PBEsol run on SrCaZrPtO6 (Pmmm) finished: calculated band gap = 0.00 eV